Simulation summary

the hcp Cu(0001) surface [P63/mmc, No. 194] (12.5 Å thick film) was studied in PBE (remark: doubtful: it includes the strain energy of another functional's geometry), where its specific surface energy equals 1.27 J/m2. Experiment gives Cu (Fm-3m) a mean surface energy of 1.78 J/m².